Relaxed structures from a DFT study of Si on B's site at the As core of the 30° Shockley partial in BAs (F-43m)

They can include metastable forms and reference structures, such as a clean host or a free molecule. Learned potentials proposed many of the starting structures, and made any amorphous part.

The defect in the dipole's cell (As288B287Si, charge +1), relaxed in r2SCAN:
576
Lattice="18.0959 -16.6167 0.8433 17.1672 16.6167 -0.6945 0 0 13.5337" pbc="T T T"
As 10.554 7.96 -0.268
B 12.531 8.641 -0.169
B 24.257 8.63 -0.208
B 14.582 3.107 -0.062
As 14.53 5.182 -0.115
As 20.399 5.176 -0.093
B 16.487 5.866 -0.092
B 22.337 5.872 -0.136
As 16.465 7.938 -0.104
As 22.317 7.932 -0.145
B 18.421 8.622 -0.099
As 12.546 10.724 -0.148
As 18.422 10.693 -0.074
B 14.524 11.4 -0.084
B 20.374 11.377 -0.092
As 18.512 2.413 -0.021
B 20.446 3.109 -0.047
As 20.393 13.448 -0.034
As 14.57 13.475 -0.016
B 16.545 14.168 0.01
As 16.672 -0.353 0.087
B 12.833 0.332 0.093
B 18.599 0.342 0.065
B 22.657 -2.405 0.222
B 10.952 -2.524 0.275
As 10.978 -0.457 0.284
As 24.709 -5.847 0.377
B 9.051 -5.317 0.41
As 9.051 -3.301 0.418
As 26.688 -3.014 0.421
As 7.086 -5.947 0.504
B 26.683 -5.126 0.47
B 5.166 -2.481 0.618
B 28.708 -2.373 0.774
As 5.183 -0.374 0.774
B 3.313 0.356 0.845
As 34.769 -0.355 0.975
B 32.855 0.353 1.02
As 3.535 2.439 1.012
B 5.542 3.118 1.087
As 28.854 -0.295 1.156
As 5.588 5.199 1.158
B 29.114 3.183 1.296
As 29.139 5.231 1.324
B 7.57 5.875 1.325
B 25.252 5.908 1.445
B 9.565 8.668 1.389
As 9.648 2.366 1.491
As 27.181 2.521 1.487
As 11.564 5.176 1.492
As 23.322 5.191 1.542
As 13.517 7.948 1.539
As 25.239 7.954 1.454
As 21.437 2.42 1.645
B 11.608 3.095 1.561
B 23.361 3.126 1.583
As 17.473 5.175 1.609
B 13.531 5.868 1.556
B 19.419 5.864 1.599
As 19.396 7.93 1.589
B 15.483 8.63 1.583
B 21.343 8.616 1.56
As 15.493 10.706 1.609
As 21.338 10.678 1.58
B 17.456 11.392 1.628
B 21.536 0.35 1.727
As 15.58 2.413 1.66
B 17.524 3.106 1.657
As 17.494 13.466 1.691
B 19.45 14.161 1.685
B 17.747 -13.473 1.846
As 8.075 -0.58 1.816
As 13.778 -0.364 1.817
As 19.605 -0.349 1.76
As 25.399 -0.294 1.752
B 9.89 0.308 1.844
B 15.698 0.343 1.774
As 15.79 -14.174 1.855
As 17.796 -11.402 1.907
B 19.758 -10.71 1.924
As 19.778 -8.636 1.949
B 15.866 -7.947 1.945
As 15.854 -5.88 1.934
B 17.799 -5.185 1.922
As 17.757 -3.115 1.872
B 13.848 -2.439 1.888
B 19.7 -2.42 1.869
B 13.914 -10.702 1.958
As 13.921 -8.641 1.977
B 21.742 -7.946 1.991
As 21.738 -5.868 1.972
B 11.952 -5.231 1.998
B 23.7 -5.169 2.034
As 11.929 -3.172 1.968
As 23.668 -3.09 1.964
B 25.621 -2.356 2.021
As 25.69 -8.646 2.14
B 10.024 -7.99 2.081
As 10.018 -5.943 2.093
B 8.064 -2.588 2.102
As 27.678 -5.849 2.206
B 6.115 -5.263 2.22
B 27.168 0.57 2.174
As 6.121 -3.211 2.261
B 29.665 -5.19 2.376
B 6.325 0.32 2.433
As 29.706 -3.111 2.451
B 31.71 -2.439 2.528
As 2.365 -0.361 2.516
B 0.453 0.351 2.558
As 31.903 -0.355 2.697
B 30.027 0.349 2.777
As 6.546 2.39 2.77
As 30.08 2.452 2.929
B 28.169 5.918 3.038
B 8.57 3.033 3.083
B 26.208 3.285 3.14
As 8.575 5.146 3.052
As 26.208 5.287 3.134
B 10.553 5.858 3.147
As 10.553 7.957 3.115
B 22.345 5.871 3.246
As 22.321 7.932 3.238
B 12.528 8.64 3.216
B 24.266 8.621 3.175
As 12.543 10.726 3.239
As 12.623 2.403 3.301
As 24.327 2.457 3.279
B 14.577 3.104 3.325
B 20.454 3.108 3.335
As 14.526 5.178 3.268
As 20.405 5.176 3.29
B 16.484 5.865 3.291
As 16.465 7.938 3.278
B 18.421 8.624 3.284
As 18.426 10.696 3.308
B 14.52 11.4 3.304
B 20.381 11.383 3.29
As 20.411 13.455 3.345
B 18.624 0.343 3.446
B 24.363 0.368 3.391
As 18.519 2.414 3.361
As 14.563 13.476 3.375
B 16.536 14.168 3.401
As 18.696 -14.175 3.528
As 16.695 -0.352 3.469
As 22.479 -0.336 3.458
B 12.747 0.333 3.48
B 14.848 -13.466 3.575
B 20.671 -13.473 3.553
As 14.88 -11.399 3.629
As 20.728 -11.4 3.618
B 16.829 -10.707 3.61
As 16.843 -8.638 3.632
B 18.796 -7.946 3.636
As 18.786 -5.875 3.623
B 14.874 -5.195 3.627
B 20.739 -5.183 3.644
As 14.837 -3.127 3.581
As 20.697 -3.112 3.587
B 10.927 -2.47 3.648
B 16.77 -2.424 3.552
B 22.643 -2.405 3.609
As 10.814 -0.4 3.572
B 22.704 -10.718 3.68
As 11.006 -8.657 3.748
As 22.73 -8.634 3.699
B 12.947 -7.96 3.683
As 12.938 -5.902 3.676
B 24.703 -7.942 3.796
As 24.711 -5.848 3.761
B 9.028 -5.251 3.797
As 9.017 -3.187 3.805
As 26.702 -3.028 3.798
As 7.087 -5.94 3.888
B 26.688 -5.133 3.85
B 5.199 -2.48 3.997
B 27.229 0.565 3.998
B 28.736 -2.39 4.136
As 5.325 -0.392 4.116
B 3.402 0.345 4.191
As 34.742 -0.355 4.387
As 28.986 -0.318 4.417
B 32.823 0.352 4.435
As 3.552 2.432 4.384
B 5.551 3.111 4.456
As 5.594 5.193 4.534
B 29.134 3.191 4.647
As 27.214 2.513 4.718
As 29.146 5.234 4.698
B 7.578 5.86 4.695
B 9.564 8.667 4.772
As 9.621 2.359 4.876
B 11.595 3.087 4.942
As 11.559 5.17 4.875
As 23.32 5.194 4.934
B 13.528 5.865 4.938
B 25.251 5.912 4.857
As 13.517 7.944 4.921
As 25.239 7.958 4.856
B 21.342 8.617 4.942
As 25.525 -0.279 5.012
As 15.584 2.414 5.038
As 21.433 2.421 5.037
B 17.526 3.106 5.038
B 23.356 3.129 4.974
As 17.473 5.176 4.991
B 19.42 5.864 4.981
As 19.396 7.93 4.971
B 15.484 8.628 4.965
As 15.496 10.703 4.991
As 21.337 10.677 4.964
B 17.46 11.391 5.01
B 15.698 0.343 5.136
B 21.519 0.35 5.137
As 17.501 13.465 5.07
B 19.461 14.161 5.061
As 15.782 -14.174 5.248
B 17.742 -13.472 5.237
As 13.776 -0.362 5.162
As 19.598 -0.349 5.162
B 9.79 0.302 5.237
As 17.793 -11.401 5.293
B 13.919 -10.701 5.338
B 19.755 -10.708 5.31
As 19.777 -8.633 5.333
B 15.868 -7.947 5.329
As 15.856 -5.881 5.318
B 17.799 -5.186 5.306
As 11.925 -3.155 5.326
As 17.757 -3.116 5.257
As 23.681 -3.077 5.342
B 13.847 -2.435 5.262
B 19.699 -2.42 5.256
As 13.925 -8.643 5.36
B 21.742 -7.942 5.374
As 21.741 -5.863 5.355
B 11.951 -5.221 5.369
B 23.705 -5.16 5.414
B 25.646 -2.343 5.384
As 25.693 -8.654 5.518
B 10.024 -7.988 5.454
As 10.02 -5.942 5.454
As 27.674 -5.848 5.592
B 6.112 -5.264 5.606
B 8.041 -2.567 5.554
As 6.113 -3.214 5.657
B 29.658 -5.185 5.765
As 29.693 -3.1 5.846
B 31.69 -2.433 5.92
As 8.03 -0.561 5.904
As 2.409 -0.361 5.87
B 6.229 0.337 5.859
B 0.493 0.351 5.92
As 31.803 -0.341 6.113
B 29.855 0.383 6.2
As 6.524 2.401 6.161
As 30.031 2.464 6.319
As 8.571 5.151 6.434
B 28.174 5.906 6.419
B 8.561 3.043 6.464
B 26.27 3.115 6.512
As 26.242 5.197 6.51
B 10.552 5.86 6.528
As 10.554 7.957 6.496
As 14.531 5.181 6.649
B 22.338 5.874 6.63
As 22.318 7.935 6.621
B 12.53 8.639 6.596
B 24.258 8.634 6.558
As 12.546 10.723 6.618
B 24.514 0.381 6.739
As 12.635 2.408 6.674
As 18.514 2.414 6.745
As 24.349 2.44 6.654
B 14.584 3.109 6.704
B 20.447 3.11 6.72
As 20.4 5.178 6.674
B 16.487 5.867 6.674
As 16.466 7.939 6.662
B 18.422 8.624 6.668
As 18.425 10.695 6.692
B 14.524 11.4 6.682
B 20.377 11.381 6.674
As 20.4 13.453 6.731
As 16.678 -0.353 6.847
As 22.561 -0.336 6.819
B 12.807 0.337 6.832
B 18.603 0.343 6.83
As 14.57 13.474 6.751
B 16.545 14.168 6.777
As 18.708 -14.175 6.906
B 20.68 -13.476 6.928
B 16.765 -2.425 6.934
As 10.913 -0.388 6.882
B 14.824 -13.472 6.963
As 14.872 -11.402 7.015
As 20.732 -11.402 6.997
B 16.825 -10.71 6.995
As 16.842 -8.638 7.017
B 18.796 -7.945 7.02
As 18.788 -5.873 7.006
B 14.869 -5.196 7.008
B 20.743 -5.18 7.027
As 14.832 -3.127 6.96
As 20.704 -3.107 6.969
B 10.942 -2.478 7.017
B 22.657 -2.405 6.989
B 22.707 -10.72 7.057
As 11 -8.656 7.13
As 22.731 -8.635 7.08
B 12.945 -7.964 7.062
As 12.933 -5.905 7.051
As 24.709 -5.845 7.142
B 24.703 -7.941 7.172
B 9.052 -5.306 7.172
B 26.682 -5.125 7.235
As 9.054 -3.286 7.168
As 26.688 -3.014 7.187
As 7.09 -5.94 7.269
B 5.175 -2.474 7.381
B 28.708 -2.373 7.541
As 5.225 -0.371 7.517
B 3.341 0.354 7.6
As 34.77 -0.355 7.741
B 32.855 0.353 7.787
As 3.54 2.439 7.774
B 5.542 3.12 7.843
As 28.854 -0.294 7.923
As 5.589 5.201 7.918
B 29.114 3.183 8.064
As 29.139 5.231 8.091
B 7.57 5.881 8.067
As 9.651 2.382 8.24
B 25.252 5.909 8.211
As 25.24 7.955 8.219
B 9.566 8.67 8.151
As 27.181 2.521 8.255
B 11.612 3.102 8.317
B 23.361 3.126 8.35
As 11.568 5.181 8.254
As 23.322 5.192 8.308
B 13.534 5.872 8.321
As 13.519 7.95 8.304
B 15.485 8.632 8.349
B 21.344 8.619 8.326
As 21.341 10.681 8.345
As 15.583 2.415 8.422
As 21.437 2.421 8.412
B 17.526 3.107 8.424
As 17.474 5.177 8.375
B 19.42 5.865 8.366
As 19.397 7.932 8.355
As 15.495 10.707 8.375
B 17.458 11.393 8.394
B 19.454 14.162 8.448
As 8.095 -0.562 8.512
As 13.781 -0.364 8.545
As 19.605 -0.349 8.526
As 25.399 -0.293 8.52
B 9.906 0.321 8.515
B 15.701 0.344 8.526
B 21.536 0.35 8.495
As 17.496 13.467 8.457
As 15.79 -14.173 8.622
B 17.747 -13.473 8.613
As 17.757 -3.115 8.638
B 13.85 -2.439 8.648
B 19.7 -2.42 8.636
As 17.796 -11.402 8.674
B 13.914 -10.702 8.726
B 19.757 -10.71 8.691
As 13.922 -8.641 8.744
As 19.778 -8.635 8.716
B 15.866 -7.947 8.713
As 15.854 -5.88 8.7
As 21.738 -5.868 8.739
B 17.799 -5.185 8.688
As 11.931 -3.175 8.697
As 23.668 -3.089 8.731
B 10.023 -7.986 8.847
B 21.742 -7.946 8.757
B 11.953 -5.233 8.75
B 23.699 -5.168 8.8
B 8.069 -2.568 8.849
B 25.621 -2.356 8.788
As 25.69 -8.642 8.895
As 10.017 -5.937 8.854
B 27.168 0.57 8.941
As 27.678 -5.847 8.972
B 6.118 -5.256 8.984
As 6.128 -3.203 9.022
B 29.665 -5.189 9.142
As 29.706 -3.11 9.217
B 6.352 0.324 9.188
B 31.71 -2.439 9.294
As 2.377 -0.36 9.272
B 0.461 0.351 9.319
As 31.903 -0.354 9.464
B 30.027 0.349 9.544
As 6.542 2.4 9.528
As 30.08 2.452 9.696
B 8.547 3.095 9.793
As 8.568 5.187 9.795
B 28.168 5.919 9.804
B 26.208 3.285 9.907
As 26.208 5.288 9.9
B 10.557 5.871 9.906
As 10.556 7.966 9.879
B 24.267 8.622 9.94
As 24.327 2.457 10.046
As 14.53 5.183 10.033
B 22.345 5.871 10.012
As 16.467 7.94 10.045
As 22.321 7.933 10.004
B 12.532 8.645 9.981
As 12.544 10.729 10.005
As 10.917 -0.453 10.149
As 12.629 2.413 10.055
As 18.519 2.414 10.128
B 14.583 3.109 10.09
B 20.454 3.108 10.102
As 20.404 5.176 10.057
B 16.487 5.868 10.057
B 18.422 8.625 10.05
As 18.427 10.697 10.074
B 14.522 11.402 10.07
B 20.381 11.382 10.056
As 14.564 13.477 10.142
As 20.412 13.455 10.11
As 16.689 -0.352 10.231
As 22.479 -0.336 10.225
B 12.8 0.343 10.222
B 18.62 0.343 10.212
B 24.363 0.368 10.158
B 16.538 14.168 10.166
As 18.698 -14.175 10.293
B 14.848 -13.465 10.342
B 20.673 -13.474 10.316
As 14.835 -3.126 10.344
B 16.768 -2.424 10.318
As 14.88 -11.398 10.397
As 20.729 -11.401 10.383
B 16.829 -10.707 10.377
B 22.705 -10.718 10.443
As 16.843 -8.637 10.4
B 12.946 -7.957 10.448
B 18.796 -7.946 10.403
As 12.936 -5.898 10.436
As 18.785 -5.874 10.39
B 14.873 -5.194 10.392
B 20.739 -5.183 10.411
As 20.697 -3.112 10.354
B 10.946 -2.504 10.389
B 22.643 -2.405 10.377
As 11.005 -8.655 10.514
As 22.73 -8.634 10.465
As 24.712 -5.848 10.526
B 24.704 -7.944 10.558
B 9.028 -5.243 10.563
B 26.689 -5.133 10.616
As 9.015 -3.173 10.558
As 26.703 -3.028 10.564
As 7.087 -5.939 10.652
B 5.202 -2.483 10.76
B 27.229 0.565 10.765
B 28.736 -2.39 10.903
As 5.326 -0.393 10.871
B 3.402 0.344 10.951
As 34.746 -0.355 11.15
As 3.552 2.431 11.149
As 28.986 -0.318 11.184
B 32.826 0.352 11.2
B 5.549 3.113 11.219
As 5.593 5.196 11.3
B 29.134 3.192 11.413
As 27.214 2.513 11.485
As 29.145 5.235 11.464
B 7.575 5.868 11.46
B 9.565 8.669 11.539
As 9.593 2.574 11.586
As 11.575 5.2 11.641
B 25.251 5.912 11.624
As 25.239 7.958 11.623
B 11.625 3.123 11.7
B 23.356 3.129 11.741
As 23.32 5.194 11.701
B 13.541 5.879 11.706
B 19.419 5.862 11.748
As 19.394 7.928 11.738
As 13.522 7.954 11.688
B 15.488 8.633 11.732
B 21.339 8.611 11.709
As 21.331 10.67 11.731
As 25.525 -0.279 11.779
As 15.583 2.413 11.805
As 21.432 2.421 11.804
B 17.525 3.105 11.806
As 17.473 5.175 11.758
As 15.498 10.706 11.758
B 17.461 11.392 11.776
As 17.501 13.465 11.837
B 19.46 14.16 11.827
As 13.777 -0.367 11.933
As 19.594 -0.349 11.93
B 15.697 0.342 11.906
B 21.516 0.349 11.904
As 15.783 -14.174 12.014
B 17.743 -13.472 12.002
As 17.755 -3.115 12.024
B 13.851 -2.438 12.03
B 19.697 -2.42 12.023
Si 9.779 0.324 11.982
As 17.794 -11.401 12.059
B 13.918 -10.698 12.105
B 19.756 -10.708 12.076
As 13.923 -8.639 12.127
As 19.778 -8.633 12.1
B 15.867 -7.946 12.096
B 21.743 -7.943 12.141
As 15.854 -5.879 12.085
As 21.741 -5.864 12.122
B 11.951 -5.222 12.135
B 17.798 -5.185 12.073
As 11.93 -3.156 12.091
As 23.681 -3.078 12.109
B 10.024 -7.986 12.22
As 10.018 -5.939 12.22
B 23.706 -5.162 12.182
B 25.646 -2.343 12.151
As 25.692 -8.649 12.285
B 8.026 -2.606 12.333
As 27.675 -5.846 12.359
B 6.105 -5.28 12.373
As 6.095 -3.238 12.423
B 29.659 -5.184 12.532
As 29.693 -3.099 12.613
As 2.407 -0.362 12.635
B 6.154 0.343 12.646
B 31.691 -2.432 12.686
B 0.491 0.351 12.685
As 7.876 -0.634 12.805
As 31.805 -0.341 12.878
As 6.51 2.403 12.931
B 29.856 0.383 12.966
As 30.031 2.464 13.085
As 8.561 5.173 13.217
B 28.174 5.906 13.185
B 8.542 3.07 13.252
B 26.27 3.115 13.278
As 26.242 5.197 13.277
B 10.553 5.863 13.3
As 24.349 2.44 13.421
B 24.514 0.381 13.506
As 12.629 2.406 13.451
As 22.561 -0.336 13.586
As 18.708 -14.175 13.672
B 14.824 -13.472 13.73
B 20.681 -13.476 13.695
As 14.83 -3.126 13.732
As 20.704 -3.107 13.735
B 16.763 -2.424 13.703
As 14.872 -11.401 13.781
As 20.733 -11.402 13.764
B 16.825 -10.709 13.761
B 22.708 -10.721 13.827
As 16.842 -8.638 13.783
As 22.732 -8.636 13.848
B 12.943 -7.96 13.831
B 18.796 -7.946 13.787
As 12.93 -5.898 13.823
As 18.788 -5.873 13.773
B 14.868 -5.194 13.777
B 20.743 -5.18 13.794
As 10.999 -8.656 13.897
B 24.704 -7.944 13.944
